Ga6P3As2Sb (Cm), neutral missing Ga atom (v_Ga) (site 1 of 6), 36 atoms/cell / HSE06 / theoretical widest gap near the Fermi level 1.122 eV / theoretical gap between filled and empty levels 0.000 eV